DFT results

Within r²SCAN+D3(BJ)-ATM, Ag₂Se₄SiZn in I4̄, No. 82 is found to have a mean electronic relative permittivity of 7.067 and a long-wavelength refractive index (mean over directions) of 2.658.

Within PBEsol, HgS₆SeZn₆ in R3m, No. 160 (remark: doubtful) is found to have a mean electronic relative permittivity of 6.915 and a long-wavelength refractive index (mean over directions) of 2.630.